Calculated properties

Task: estimate the SOGGA result for a (110)-oriented HfAuIn surface (space group #139) (slab thickness = 4.8 Å).
Answer: N(E) within ~0.2 eV of E_F 0.880 states/eV per atom

Q: What does SG4 give for platinum on the copper site (PtCu) in Cu2GeTe3 (space group #8) (1 out of 10)?
A: The N(E) within ~0.4 eV of E_F is 0.291 states/eV per atom.

Task: estimate the PBEsol result for HgZn3Se4 (space group #31).
Answer: formation energy -0.54 eV/atom

Task: estimate the rVV10 result for titanium on the hafnium site (TiHf) in ScHfTe4 (space group #10) (1 out of 4).
Answer: substitution energy 0.44 eV

Q: What does AM05 give for Pb4TeSO10 (space group #8)?
A: The hole effective mass (harmonic mean over directions) is 1.812 mₑ.

Task: estimate the r2SCAN result for a neutral phosphorus vacancy defect (VP) (site 4 of 4) in GaAl7N4P4 (space group #8) (calculated in a cell of 48 atoms).
Answer: total spin moment per cell 0.968 μB and highest spin magnetic moment among all atomic sites 0.127 μB

Q: What does HSE06 give for a (100)-oriented film of Hf2TaSi2 (film thickness ~14 Å, plane indexed on the ordered lattice, Ti replacing the outermost Hf atoms)?
A: The magnetic moment per atom is 0.16 μ_B/atom.

Q: What does HISS give for O substituting for N in Sc3AlN2 (space group P63/mmc) (1 in 16)?
A: The N(E) within ~0.4 eV of E_F is 0.251 states/eV per atom.